Calculated properties

Al on the dangling-bond Si site of N_2O≡Si•, near the Si4O5N2-on-Si(001) interface (within non-crystalline Si4O5N2, 4.1 Å from interface no. 1) was studied in HISS (remark: one site in one model; shallow levels aren't counted), where its most stable charge state over the full Si bandgap equals 0.00 e.

A Si dangling bond (backed by three Si, a centre of the Pb family) with As in place of the Si near the interface of SiO2/Si(001) interface (model 3) (0.9 Å on the silicon side of interface no. 1) was studied in HISS (remark: one site in one model; shallow levels aren't counted), where its most stable charge state over the full Si bandgap equals 0.00 e.